Calculated properties

At the hybrid DFT (HSE06) level, LiTlZnSe2 (C2/m) shows a lattice parameter along the a axis of 13.69 Å, a b lattice parameter of 4.181 Å, a c of 10.67 Å, a ρ of 5.865 g/cm^3, a nearest-neighbor distance averaged over all atoms of 2.635 Å and an angle between the a and c axes of the conventional cell of 126.3 °.